{"compound": "bcc W", "method": "rSCAN", "electronic DOS in a window of about ±0.2 eV centered on the Fermi energy [states/eV per atom]": 0.402, "average Fermi velocity [10⁵ m/s]": 8.705, "Hill-averaged shear modulus GH [GPa]": 156.7, "polycrystalline Young's modulus (Hill) [GPa]": 405.6, "C11 [GPa]": 568.0, "C12 [GPa]": 209.0, "measured": "shear modulus = 160.6 GPa (293 K), Young's modulus = 407 GPa (bcc, 293 K), C11 = 501 GPa (bcc, single crystal, 298 K), C12 = 204 GPa (single crystal, 300 K)"}
{"compound": "FeMoPBi", "space_group": "Pm, no. 6", "method": "revPBE", "electronic DOS in a window of about ±0.2 eV centered on the Fermi energy [states/eV per atom]": 0.805, "spin polarisation near the Fermi level [%]": -8.55, "largest atomic spin magnetic moment [Bohr magnetons]": 1.351}